First-principles data

| Compound | System | Method | Remark | Change in atomic-sphere s occupancy Δn_s (same atom, with the defect minus without) |
|---|---|---|---|---|
| a-InGaZnO (In:Ga:Zn = 1:4:1) | Ga atom (with a share of the trapped electrons; neighbours O at 1.85, 1.86 and 1.89 Å; nearest metal In at 2.53 Å; 3.61 Å from the defect) at interstitial H (charge -1; as a hydroxyl; nearest metals Ga at 2.5 Å, Ga at 2.7 Å, In at 2.7 Å, In at 2.7 Å and Zn at 2.8 Å) | r2SCAN meta-GGA | a learned potential made the glass; metals trap two of the electrons, and in HSE06 such forms are almost never as stable as charge +1; includes a lasting rearrangement of the glass | 0.07 |
| a-InGaZnO (In:Ga:Zn = 1:3:2) | Ga atom (with a share of the trapped electrons; neighbours O at 1.83, 1.86 and 1.94 Å; nearest metal Ga at 2.39 Å; 1.69 Å from the defect) at an O vacancy (charge 0; the missing O was bonded to 2 Ga and 1 Zn; nearest metals Ga at 1.7 Å, Ga at 1.7 Å, Zn at 2.8 Å, Ga at 3.2 Å and Ga at 3.3 Å) | r2SCAN meta-GGA | a learned potential made the glass | 0.08 |
| amorphous ternary oxide containing gallium and zinc in a mole ratio of 1 to 1 | Ga atom (with a share of the trapped electrons; neighbours O at 1.86, 1.91 and 1.91 Å; nearest metal Zn at 2.57 Å; 1.55 Å from the defect) at an O vacancy (charge 0; the missing O was bonded to 1 Ga and 2 Zn; nearest metals Ga at 1.5 Å, Zn at 1.6 Å, Zn at 1.7 Å, Zn at 3.5 Å and Zn at 3.6 Å) | r2SCAN meta-GGA | a learned potential made the glass | 0.08 |
| amorphous In-Ga-Zn oxide (In:Ga:Zn = 3:2:1) | Zn atom (with a share of the trapped electrons; neighbours O at 1.96, 2.01 and 2.15 Å; nearest metal Ga at 2.70 Å; 2.2 Å from the defect) at interstitial H (charge -1; as a hydroxyl; nearest metals Zn at 2.2 Å, Zn at 2.4 Å, Zn at 2.5 Å, In at 3.0 Å and In at 3.1 Å) | r2SCAN meta-GGA | a learned potential made the glass; the structure isn't a minimum in HSE06; it may ionize in a larger cell; metals trap two of the electrons, and in HSE06 such forms are almost never as stable as charge +1 | 0.05 |
| amorphous ternary oxide containing indium and gallium in a mole ratio of 1 to 2 | In atom (with a share of the trapped electrons; neighbours O at 2.06, 2.12, 2.36 and 2.36 Å; nearest metal Ga at 2.60 Å; 3.05 Å from the defect) at interstitial H (charge -1; as a hydroxyl; nearest metals Ga at 2.5 Å, Ga at 2.6 Å, In at 2.8 Å, In at 3.0 Å and In at 3.1 Å) | r2SCAN meta-GGA | a learned potential made the glass; metals trap two of the electrons, and in HSE06 such forms are almost never as stable as charge +1; includes a lasting rearrangement of the glass | 0.15 |
| amorphous ternary oxide containing indium and zinc in a mole ratio of 1 to 2 | Zn atom (with a share of the trapped electrons; neighbours O at 1.96, 1.99 and 2.08 Å; nearest metal Zn at 2.44 Å; 1.65 Å from the defect) at an O vacancy (charge 0; the missing O was bonded to 3 Zn; nearest metals Zn at 1.5 Å, Zn at 1.7 Å, Zn at 1.7 Å, Zn at 2.9 Å and Zn at 3.2 Å) | r2SCAN meta-GGA | a learned potential made the glass | 0.04 |
| a-InGaZnO (In:Ga:Zn = 2:3:1) | Ga atom (with a share of the trapped electrons; neighbours O at 1.85, 1.87 and 2.06 Å; nearest metal Ga at 2.47 Å; 1.79 Å from the defect) at an O vacancy holding one H (charge -1; as H on metal; the missing O was bonded to 1 In, 2 Ga and 1 Zn; nearest metals Ga at 1.6 Å, Ga at 1.8 Å, Zn at 2.5 Å, In at 2.8 Å and Ga at 3.3 Å) | r2SCAN meta-GGA | a learned potential made the glass; metals trap two of the electrons, and in HSE06 such forms are almost never as stable as charge +1 | 0.11 |